Calculations on Zn-site Pt (Pt_Zn) in ilmenite-type ZnSiO3 in R-3 (7.14% Pt substitution) with RS-DDH yield a calculated largest energy gap near the Fermi level of 4.409 eV, a calculated E_gap (HOMO-LUMO) of 4.409 eV, a net spin magnetic moment per cell of 2 Bohr magnetons and a largest atomic spin magnetic moment of 1.331 Bohr magnetons.